Formula, Symmetry, Method, Result, measured
Zr5Pb3Te, "P63/mcm, #193", DFT (r2SCAN), density ρ 9.55 g/cm³; signed distance to the hull of all other phases (positive above) 35 meV/atom; energy of cohesion 4.85 eV atom⁻¹; total DOS at the Fermi energy 0.29 per eV per atom, -
Na6CdCl8, "Fm-3m, #225", DFT (r2SCAN), density ρ 2.51 g/cm³; signed distance to the hull of all other phases (positive above) -6 meV/atom; energy of cohesion 3.15 eV atom⁻¹, -
Cs4PaO5, "I4, #79", DFT (r2SCAN), density ρ 5.62 g/cm³; signed distance to the hull of all other phases (positive above) 27 meV/atom; energy of cohesion 4.57 eV atom⁻¹, -
W3B, "Cmcm, #63", DFT (r2SCAN), density ρ 17.59 g/cm³; signed distance to the hull of all other phases (positive above) 77 meV/atom; energy of cohesion 7.65 eV atom⁻¹; total DOS at the Fermi energy 0.49 per eV per atom, -
CaU2O6, "Immm, #71", DFT (r2SCAN), density ρ 8.80 g/cm³; signed distance to the hull of all other phases (positive above) 12 meV/atom; energy of cohesion 6.90 eV atom⁻¹, -
Y2Rh3Ge, "R-3m, #166", DFT (r2SCAN), density ρ 8.77 g/cm³; signed distance to the hull of all other phases (positive above) -13 meV/atom; energy of cohesion 5.67 eV atom⁻¹; total DOS at the Fermi energy 0.53 per eV per atom, -
Ta2TeSe2, P21/m, r2SCAN+rVV10, density ρ 9.98 g/cm³; signed distance to the hull of all other phases (positive above) -1 meV/atom; energy of cohesion 5.65 eV atom⁻¹; total DOS at the Fermi energy 0.37 per eV per atom, -
Mn2Ga3, "P4/m, #83", DFT (r2SCAN), density ρ 7.33 g/cm³; signed distance to the hull of all other phases (positive above) 29 meV/atom; energy of cohesion 3.17 eV atom⁻¹; total DOS at the Fermi energy 0.30 per eV per atom, -
Y2CH, "P3m1, #156", DFT (r2SCAN), density ρ 4.57 g/cm³; signed distance to the hull of all other phases (positive above) 30 meV/atom; total DOS at the Fermi energy 0.38 per eV per atom, -
Mg3Hg2Se5, I-4m2, r2SCAN+rVV10, density ρ 5.31 g/cm³; signed distance to the hull of all other phases (positive above) 32 meV/atom; energy of cohesion 3.00 eV atom⁻¹, -
Dy(OH)2Br, "P21/m, #11", r2SCANh, density ρ 6.03 g/cm³; signed distance to the hull of all other phases (positive above) -53 meV/atom, -
K4P2O7, "P63/mmc, #194", DFT (r2SCAN), density ρ 2.44 g/cm³; signed distance to the hull of all other phases (positive above) 24 meV/atom; energy of cohesion 4.73 eV atom⁻¹, K4P2O7 (phase not stated): density 2.33 g/cm³
ZrTiPd, "Amm2, #38", DFT (r2SCAN), density ρ 7.52 g/cm³; signed distance to the hull of all other phases (positive above) 49 meV/atom; energy of cohesion 5.25 eV atom⁻¹; total DOS at the Fermi energy 1.12 per eV per atom, -
YTiN2, "R-3m, #166", DFT (r2SCAN), density ρ 5.83 g/cm³; signed distance to the hull of all other phases (positive above) 122 meV/atom; energy of cohesion 6.42 eV atom⁻¹; total DOS at the Fermi energy 0.33 per eV per atom, -
Si8Te7S, "R3m, #160", r2SCAN+rVV10, density ρ 4.92 g/cm³; signed distance to the hull of all other phases (positive above) 363 meV/atom; energy of cohesion 3.47 eV atom⁻¹, -
Li2NiMn3O8, "R-3m, #166", r2SCAN+U, density ρ 4.43 g/cm³; signed distance to the hull of all other phases (positive above) 18 meV/atom, -